Computed values

TiCu3Zn4 (space group P4/mmm), Li substituting for Cu (site 3 of 3), 1 in 12 by DFT (PBEsol) => a-axis length 3.961 Å, unit cell dimension c 6.646 Å, ⟨dNN⟩ (dopant site, 12-fold coordination) 2.643 Å, volumetric strain based on volume per atom 0.092 %
Ca5ZnIn4 (space group P4/mmm), (110)-oriented surface, 5.3 Å film by r2SCAN+SOC (remark: doubtful: it includes the strain energy of another functional's geometry) => specific surface energy 0.7 J m⁻²